LDA predicts that tetragonal Al2AsPS4Se4 (P-4) (2 + 2 superlattice) has a directional harmonic mean hole mass ⟨1/mh*⟩⁻¹ of 0.839 m0. PBEsol predicts that trigonal Ga2InN3 (P3m1) has a directional harmonic mean hole mass ⟨1/mh*⟩⁻¹ of 0.209 m0. r2SCAN+rVV10 gives hexagonal MoTeSe (P63mc) a directional harmonic mean hole mass ⟨1/mh*⟩⁻¹ of 1.096 m0. r2SCAN+D3(BJ) predicts that orthorhombic Cs2AgAuO2 (Amm2) (2 + 2 superlattice) has a directional harmonic mean hole mass ⟨1/mh*⟩⁻¹ of 0.609 m0.